Computed values

h-BN in P63/mmc, interstitial H next to interstitial H, at the measured lattice, charge 0
functional: r2SCAN
remark: such values missed their lab check, which had only other elements
initial-state B 1s core-level binding-energy shift relative to the perfect crystal, averaged over 6 atoms 2.4 Å from the defect center: 0.05 eV
initial-state B 1s core-level binding-energy shift relative to the perfect crystal, averaged over 2 atoms 3.4 Å from the defect center: 0.02 eV